Simulation summary

r2SCAN+U predicts that Cs$_{3}$Ni$_{2}$Cl$_{7}$ (cesium nickel chloride) (space group Cmmm) has an atomic volume of 30.0 Å^3/atom.
r2SCAN+D4 predicts that SbSBr (space group Pnma) has a crystal density of 4.76 g/cm^3 and an E$_{compound}$ − E$_{competing}$ phases of -40 meV atom⁻¹. Experiment gives it a density of 4.94 g/cm³ (298 K, X-ray).
GGA-PBE predicts that Li$_{4}$NH (space group I4$_{1}$/a) has a computed E$_{gap}$ of 1.99 eV.
GGA-PBE gives CrPt$_{4}$CuZn$_{4}$ intermetallic (space group P4mm) a total magnetic moment per atom of 0.00 Bohr magnetons per atom.